Computed values

According to r²SCAN, ZrN2 [I4/mcm] has a density of 6.57 g/cm³, an energy above competing phases of 456 meV/atom, a cohesive energy of 6.03 eV/atom and a states at Fermi level of 0.13 per eV per atom.
At the r²SCAN level, the (10-11) Zr₈Tc surface [R32] (remark: perhaps lowered by a distortion) shows a surface energy of 1.4 J/m2.
At the r²SCAN level, Na₁₁Ca₂Sc₂As₃ [P-3m1] shows a formation energy of -0.5 eV/atom.
According to the bands' velocities (r²SCAN, with PBEsol's spin-orbit correction), LiAg₆Au [P4/mmm] (spin-orbit: if heavy) has a plasma energy in r2SCAN of 7.64 eV.